DFT results

formula, space group, case, theory, remark, result
BaLa2Nb2O9, I4/mmm, +1% uniaxial strain along [100], r2SCAN, -, "energy relative to the unstrained cell 1.073 meV/atom; uniaxial stress, positive in tension 2.544 GPa"
rhombohedral copper(II) oxide, No. 160, "(0001) biaxial strain, ε = +2.4%", SevenNet-0 (machine-learned potential), -, "energy relative to the unstrained cell 5.016 meV/atom; mean in-plane stress, positive in tension 2.971 GPa"
CrVZrN3, P3m1, "+1.5% biaxial strain in the (0001) plane, other dimensions held", LDA, -, "energy relative to the unstrained cell 8.948 meV/atom; mean in-plane stress, positive in tension 9.867 GPa"
orthorhombic potassium aluminate, -, "(001) biaxial strain, ε = +0.8%", LDA, -, "energy relative to the unstrained cell 0.583 meV/atom; mean in-plane stress, positive in tension 0.871 GPa"
monoclinic W3TaSi8, No. 12, shear strain of +1.2% between the [001] and [010] directions, PET-OMAD-S (machine-learned potential), -, energy relative to the unstrained cell 0.970 meV/atom; shear stress 1.860 GPa
K2SiAsP, Ima2, -1.6% uniaxial strain along [001], PBEsol, -, "energy relative to the unstrained cell 0.753 meV/atom; uniaxial stress, positive in tension -0.531 GPa"
monoclinic ordered Cd0.75Hg0.25Se, No. 6, "(100) biaxial strain, ε = -1.2%", Stillinger-Weber (force field), -, "energy relative to the unstrained cell 2.747 meV/atom; mean in-plane stress, positive in tension -1.329 GPa"
Mg5NiIn, P4/mmm, +1.5% biaxial strain in the (001) plane, TPSS, doubtful, energy relative to the unstrained cell 1.296 meV/atom
trigonal IrRbSbO6, No. 149, shear strain of +1.8% between the [11-20] and [0001] directions, PBEsol, doubtful, energy relative to the unstrained cell 0.211 meV/atom; shear stress 0.213 GPa
K2TaBr6, Fm-3m, -0.75% biaxial strain in the (001) plane, PET-MAD-S 1.6 (machine-learned potential), -, "energy relative to the unstrained cell 0.252 meV/atom; mean in-plane stress, positive in tension -0.166 GPa"
Ag2AsOF5, Imm2, +2% biaxial strain in the (001) plane, SevenNet-l3i5 (machine-learned potential), -, "energy relative to the unstrained cell 2.845 meV/atom; mean in-plane stress, positive in tension 1.214 GPa"
Heusler SnCuNi2, -, [110] axis strained uniaxially by +2%, PET-OMat-S (machine-learned potential), -, "energy relative to the unstrained cell -0.574 meV/atom; uniaxial stress, positive in tension -0.335 GPa"